First-principles data

With r2SCANh, we obtain for Pb4(BO3)2(SO4) (space group P21/c) a lattice constant a of 6.982 Å, a lattice constant b of 15.880 Å, a lattice constant c of 9.553 Å and a cell angle β of 109.63 degrees.